Computed values

1. clean W(110) vs. a-Si3N4 bearing 4.3 NH2/nm² and 4.3 NH/nm², initial uptake of trichloro(cyclopentadienyl)hafnium after the inhibitor acetylacetone (enol) (100 Pa; a layer with a one-molecule gap in each cell wherever it stays), under 10 Pa of precursor: transition-state theory on rev-vdW-DF2//r2SCAN+rVV10 (no better than guessing on published processes) (remark: this method missed its lab check on sticking probabilities; first steps on ideal surfaces, not a film's selectivity; one patch of a glass that a learned potential made; the limits are for a further step that takes 1 s or no time; the slab has a lower form; this approach missed its lab check on selectivity; uptake on W(110) may be too high) lower limit of log10 of the uptake rate on W(110) over that on Si3N4 (350 °C) 0.5, upper limit of log10 of the uptake rate on W(110) over that on Si3N4 (350 °C) 3.7